DFT results

bare, unpassivated (110) RuAl, surface Al atom (bonded to 6 Ru and 4 Al, and to Ru of the adsorbate; level with the adsorbate-free surface's top heavy atom; one of 2 alike) beside intact adsorbed (2,4-dimethylpentadienyl)(ethylcyclopentadienyl)ruthenium, coverage 1.00 per nm²
functional: r2SCAN+rVV10
remark: partly dissociated, with a bond stretched by over 18%
shortest bond length Al-Ru: 2.51 Å
longest bond length Al-Ru: 2.66 Å
shortest bond length Al-Al: 2.90 Å
longest bond length Al-Al: 2.96 Å
bond length Al-Ru (to the adsorbate): 2.57 Å